According to r2SCAN+rVV10, RbGa3Br8 [C2/m] has a mean Bader charge (Rb) of 0.88 e, a mean Bader charge (Ga) of 1.18 e and a mean Bader charge (Br) of -0.55 e.
At the r²SCAN level, Na4Np3ZrS8 [R-3m] shows a mean Bader charge (Na) of 0.87 e, a mean Bader charge (Np) of 1.83 e, a mean Bader charge (Zr) of 2.01 e and a mean Bader charge (S) of -1.37 e.
At the r2SCAN+rVV10 level, HgCdBr4 [P-4m2] shows a mean Bader charge (Hg) of 0.70 e, a mean Bader charge (Cd) of 1.02 e and a mean Bader charge (Br) of -0.43 e.
According to r²SCAN, LaEuAu2 [P21/m] has a mean Bader charge (La) of 1.48 e, a mean Bader charge (Eu) of 1.29 e and a mean Bader charge (Au) of -1.38 e.
According to r2SCAN+U, CaCoTeO6 [Cc] has a mean Bader charge (Ca) of 1.68 e, a mean Bader charge (Co) of 1.70 e, a mean Bader charge (Te) of 3.41 e and a mean Bader charge (O) of -1.13 e.
According to r²SCAN, Y8NSe4S3 [R-3m] has a mean Bader charge (Y) of 1.71 e, a mean Bader charge (N) of -2.18 e, a mean Bader charge (Se) of -1.53 e and a mean Bader charge (S) of -1.78 e.
According to r²SCAN, Fe5Sn [C2/m] has a mean Bader charge (Fe) of 0.01 e and a mean Bader charge (Sn) of -0.06 e.
At the r²SCAN level, SrAg3Sn [Cm] shows a mean Bader charge (Sr) of 1.45 e, a mean Bader charge (Ag) of -0.42 e and a mean Bader charge (Sn) of -0.19 e.
At the r²SCAN level, MgAgZnGa2 [Cmcm] shows a mean Bader charge (Mg) of 1.56 e, a mean Bader charge (Ag) of -0.57 e, a mean Bader charge (Zn) of -0.64 e and a mean Bader charge (Ga) of -0.17 e.
At the r2SCAN+rVV10 level, As2S5 [C2/c] shows a mean Bader charge (As) of 0.89 e and a mean Bader charge (S) of -0.36 e.
At the r2SCAN+rVV10 level, Tl3LaAc2Te6 [C2/m] shows a mean Bader charge (Tl) of 0.49 e, a mean Bader charge (La) of 1.74 e, a mean Bader charge (Ac) of 1.89 e and a mean Bader charge (Te) of -1.17 e.
At the r²SCAN level, HfCo4Zn [F-43m] shows a mean Bader charge (Hf) of 1.58 e, a mean Bader charge (Co) of -0.42 e and a mean Bader charge (Zn) of 0.09 e.
At the r2SCAN+rVV10 level, TlZnBr3 [P1] shows a mean Bader charge (Tl) of 0.73 e, a mean Bader charge (Zn) of 1.01 e and a mean Bader charge (Br) of -0.58 e.
At the r2SCAN+rVV10 level, C15H14INO [P21] shows a mean Bader charge (C) of 0.12 e, a mean Bader charge (H) of 0.05 e, a mean Bader charge (O) of -1.16 e, a mean Bader charge (N) of -1.34 e and a mean Bader charge (I) of 0.10 e.
At the r²SCAN level, YSc2SnN [P4/mmm] shows a mean Bader charge (Y) of 1.52 e, a mean Bader charge (Sc) of 1.44 e, a mean Bader charge (Sn) of -2.31 e and a mean Bader charge (N) of -2.09 e.
At the r²SCAN level, Mg3Zr [Pm-3m] shows a mean Bader charge (Mg) of 0.96 e and a mean Bader charge (Zr) of -2.89 e.